Simulation summary

AgAsI6Rb2 [Fm-3m] (external pressure of 2 GPa) was studied in PBE, where its unit-cell edge length a equals 11.46 Å, its crystallographic density Dx equals 4.916 g/cm^3, its mean NN distance equals 3.084 Å and its average nearest-neighbor distance at the 12-coordinate Rb site equals 4.053 Å.